Q: What does r²SCAN+rVV10//rev-vdW-DF2 give for the reaction SiH3CH3* → CH3* + SiH3* on Si-terminated TaSi2(10-12) precovered with 7.9 CH3 per nm² (slab cell with a surface area of 1.53 nm²) (remark: the same calculation in rev-vdW-DF2 missed its lab check on clean surfaces' barriers; the surface itself rearranges; the layer rearranges into a higher form than its reference, and a lower one may exist; the layer has a lower arrangement that the search missed; the barrier may be too high, as the path starts above the reactants' lowest state; counts from the reactant's rearranged layer; the top may be too high, as its layer is in a higher form than the reactant's; further bonds break past the saddle)?
A: The transition-state energy relative to the separately adsorbed products is 2.17 eV.

Q: What does RPBE//rev-vdW-DF2 give for SiH3Cl(ads) → SiH2Cl(ads) + H(ads) on Si-terminated tetragonal WSi2(112), N(CH3)2-precovered at 4.0 nm⁻² (slab cell with a surface area of 1.24 nm²)?
A: The transition-state energy relative to the separately adsorbed products is 1.38 eV and the energy of the activated complex relative to the reactant in the gas phase is 1.49 eV.